Computed values

- ordered Ge₀.₅Si₀.₅ in R3̄m, no. 166: HSE06 hybrid DFT theoretical smallest direct gap 1.60 eV
- Sc₂IrPt₄AlB₂ in P4/mbm, no. 127: r2SCAN meta-GGA net spin moment 0.00 μB per atom
- Li₈Mn₃Ge₄O₁₅ in Cm, no. 8: r²SCAN+U largest atomic magnetic moment 3.91 μB, saturation magnetisation μ_0M_s 0.00 T, energetic preference for ferromagnetism over the lowest-lying alternative ordering -155 meV per magnetic atom
- V₂Mn₆Ru₁₆CuAl₆Si in Fm3̄m, no. 225: r2SCAN meta-GGA ΔHf -0.48 eV per atom
- NaAlTe2 in P3121: HSE06 hybrid DFT theoretical bandgap 2.89 eV
- BaMgZrTe₄ in I4̄, no. 82: r²SCAN+rVV10 shear modulus of elasticity 9 GPa, Young's modulus (Y) 24 GPa
- B₄C in Cc, no. 9: the RPA on formation and cohesion (on r²SCAN's orbitals) cohesive energy E_coh from ACFDT-RPA 6.03 eV per atom, ΔEf^RPA -0.14 eV per atom [measured: B4C (R-3m): formation enthalpy -71 kJ/mol (298 K); B4C (rhombohedral, R-3m): cohesive energy 6.36 eV per atom (atomization energy from thermochemical data at 298 K)]
- Ti₃CrC in P2₁/m, no. 11: r2SCAN meta-GGA ΔHf -0.41 eV per atom
- Sr₂La₃Cr₂Ti₂N₁₀ in I4/mmm, no. 139: r2SCAN meta-GGA ΔHf -1.36 eV per atom
- Zn₃Si₅P₆ in R3, no. 146: LAK V/N 19.6 A^3/atom
- Ca3Y2Bi3 in P63/mcm: r²SCAN+rVV10 V/N 30.7 A^3/atom
- CaMgRh₂O₅ in Pmc2₁, no. 26: r2SCAN meta-GGA ΔHf -1.91 eV per atom
- La₅Ni₂As in Cc, no. 9: r2SCAN meta-GGA V/N 27.6 A^3/atom
- FeMo2O4 in Ima2: r2SCAN meta-GGA net spin moment 0.00 μB per atom
- LiPaUO₆ in C2/m, no. 12: r2SCAN meta-GGA V/N 12.2 A^3/atom
- Ag₂Mn₄GeTe₃ in P4̄m2, no. 115: r²SCAN+rVV10 shear modulus of elasticity 10 GPa, Young's modulus (Y) 27 GPa